formula  system  functional  remark  log10 of the zero-point-corrected reverse rate per second (at 125 °C)  log10 of the zero-point-corrected reverse rate per second (at 400 °C)
Si dangling bond backed by two O and one Ge near the interface of SiO2 on the (001) face of Ge  1.1 Å into the amorphous SiO2 from interface 2, total charge 0, reaction: Si• + HCl → Si-Cl + H  HSE06 + transition-state theory with a kT/h prefactor  one path at one site in one model; the products have a lower arrangement; not checked against measurements  9.7  11.3